r2SCAN+rVV10 gives C6H10Cu4I4N8S2 (P-1) a mean Cu Bader volume of 14.3 Å^3, a mean C Bader volume of 8.4 Å^3, a mean N Bader volume of 11.5 Å^3, a mean H Bader volume of 5.9 Å^3, a mean S Bader volume of 24.7 Å^3 and a mean I Bader volume of 44.2 Å^3. r2SCAN predicts that NiRu2IrAl4 (R-3m) has a mean Ni Bader volume of 15.7 Å^3, a mean Ru Bader volume of 22.0 Å^3, a mean Ir Bader volume of 24.4 Å^3 and a mean Al Bader volume of 4.8 Å^3. r2SCAN gives TiTa3B8 (P6/mmm) a mean Ti Bader volume of 8.3 Å^3, a mean Ta Bader volume of 11.3 Å^3 and a mean B Bader volume of 8.2 Å^3. r2SCAN predicts that CuRhO2 (P63/mmc) has a mean Cu Bader volume of 15.1 Å^3, a mean Rh Bader volume of 11.8 Å^3 and a mean O Bader volume of 9.9 Å^3. r2SCAN+rVV10 predicts that NaInSnBr4 (P21/m) has a mean Na Bader volume of 10.1 Å^3, a mean In Bader volume of 33.4 Å^3, a mean Sn Bader volume of 26.6 Å^3 and a mean Br Bader volume of 39.4 Å^3. r2SCAN predicts that YSc2Se4 (Cmcm) has a mean Y Bader volume of 15.7 Å^3, a mean Sc Bader volume of 11.1 Å^3 and a mean Se Bader volume of 31.3 Å^3. r2SCAN gives Hf4Nb2C3S3 (C2/c) a mean Hf Bader volume of 12.0 Å^3, a mean Nb Bader volume of 13.0 Å^3, a mean C Bader volume of 13.3 Å^3 and a mean S Bader volume of 20.1 Å^3. r2SCAN+U gives LiCuMn2O6 (Cm) a mean Li Bader volume of 3.3 Å^3, a mean Cu Bader volume of 10.4 Å^3, a mean Mn Bader volume of 6.6 Å^3 and a mean O Bader volume of 13.8 Å^3. r2SCAN predicts that Zr4VN4 (I4/m) has a mean Zr Bader volume of 12.7 Å^3, a mean V Bader volume of 14.9 Å^3 and a mean N Bader volume of 12.2 Å^3. r2SCAN+rVV10 gives Y6Bi2TeSe3 (C2/m) a mean Y Bader volume of 16.8 Å^3, a mean Bi Bader volume of 41.7 Å^3, a mean Te Bader volume of 40.1 Å^3 and a mean Se Bader volume of 32.8 Å^3. r2SCAN+U predicts that CuMo2O7 (P2/c) has a mean Cu Bader volume of 9.9 Å^3, a mean Mo Bader volume of 10.6 Å^3 and a mean O Bader volume of 16.8 Å^3. r2SCAN predicts that YMnSi (Pnma) has a mean Y Bader volume of 15.8 Å^3, a mean Mn Bader volume of 16.3 Å^3 and a mean Si Bader volume of 25.4 Å^3.